Simulation summary

r2SCAN+rVV10 predicts that the (100) surface of LiBiGeS4 [P4/nnc] has a surface energy of 0.24 J/m2.
PBEsol predicts that a (211) slab of barium bismuth oxide (Ba₃Bi₄O₁₂) [Im3̄, No. 204] has a surface energy of 0.82 J/m2.
r2SCAN gives a (11̄1) slab of mercury iron oxide (Hg₃FeO₆) [P1̄, No. 2] a surface energy of 0.82 J/m2.
r2SCAN predicts that the (0001) surface of ScTi2B4C [P63/mmc] has a surface energy of 3.56 J/m2.
r2SCAN predicts that the (001) surface of MgZr2N3 [I4/mmm] has a surface energy of 1.15 J/m2.
r2SCAN gives CeMg2Si2-type BaPd₂As₂ (113) a surface energy of 0.71 J/m2.
r2SCAN+rVV10 gives the (10-13) surface of NaIrSe2 [P-3m1] a surface energy of 0.83 J/m2.
r2SCAN predicts that the (041) surface of Cr2AlB2 [Cmmm] has a surface energy of 2.28 J/m2.
r2SCAN predicts that the (311) surface of SrAcGaTiO6 [F-43m] has a surface energy of 1.36 J/m2.
r2SCAN gives a (103) slab of SrPd₂Al₂ intermetallic [I4/mmm, No. 139] a surface energy of 0.89 J/m2.
r2SCAN predicts that the (10-13) surface of Lu5Zr2TiN8 [P-3m1] has a surface energy of 1.73 J/m2.
r2SCAN+rVV10 predicts that the (001) surface of Sn2Ge2SeS3 [Pm] has a surface energy of 0.26 J/m2.
r2SCAN predicts that a (102) slab of lithium indium phosphide (Li₃InP₂) [P4₂/nmc, No. 137] has a surface energy of 0.55 J/m2.
r2SCAN+rVV10 predicts that a (001) slab of diphosphorus trisulfide (P₂S₃) [P2₁, No. 4] has a surface energy of 0.12 J/m2.
r2SCAN+U gives CrThAsO₆ (101̄3) [P3̄1c, No. 163] a surface energy of 1.45 J/m2.
r2SCAN+rVV10 gives InSb₃O₆ (211) [Ia3̄, No. 206] (remark: perhaps lowered by a distortion) a surface energy of 0.03 J/m2.
r2SCAN+rVV10 gives chalcopyrite silver aluminium telluride (211) a surface energy of 0.54 J/m2.
r2SCAN+rVV10 gives Si₃B₄O₁₂ (310) [Fdd2, No. 43] a surface energy of 1.25 J/m2.
r2SCAN gives a (130) slab of Rb₂Ag₅Au₅ intermetallic [Pmmm, No. 47] a surface energy of 0.70 J/m2.
r2SCAN predicts that a (101) slab of zinc beryllium sulfide (Zn₃Be₂S₅) [P2₁, No. 4] has a surface energy of 0.55 J/m2.
r2SCAN predicts that a (103) slab of osmium aluminum silicide (Os₄AlSi₃) [P4/mmm, No. 123] has a surface energy of 2.34 J/m2.
r2SCAN+rVV10 predicts that a (013) slab of thallium mercury chloride (TlHg₂Cl₅) [P2₁/m, No. 11] (remark: perhaps lowered by a distortion) has a surface energy of 0.23 J/m2.
r2SCAN predicts that the (110) surface of Au3Ge2Si3P6 [I-43m] has a surface energy of 0.91 J/m2.
r2SCAN+U predicts that the (21-2) surface of Mg8Ni3Mn2O13 [P-1] has a surface energy of 1.03 J/m2.
r2SCAN gives a (101̄1) slab of AgZn₃ intermetallic [P6̄m2, No. 187] a surface energy of 0.91 J/m2.
r2SCAN+D4 predicts that (BF₃)(SOF₂)(CF₄)₂ (112) [P1, No. 1] has a surface energy of 0.06 J/m2.
r2SCAN gives Ga₃BN₄ (111̄) [Cm, No. 8] a surface energy of 1.39 J/m2.
r2SCAN predicts that YbBe₈As₂P₄ (107) [Immm, No. 71] has a surface energy of 0.53 J/m2.
r2SCAN+rVV10 predicts that a (112) slab of magnesium titanium nitride (MgTiN₂) [I4̄2d, No. 122] has a surface energy of 2.42 J/m2.
r2SCAN gives a (110) slab of HfZrCu intermetallic [P4/nmm, No. 129] a surface energy of 1.96 J/m2.
r2SCAN gives Al₅CN₄ (112̄3) [R3m, No. 160] a surface energy of 2.12 J/m2.
r2SCAN+rVV10 predicts that Cd₅Ga₂Sb₂S₅ (110) [Imm2, No. 44] has a surface energy of 0.64 J/m2.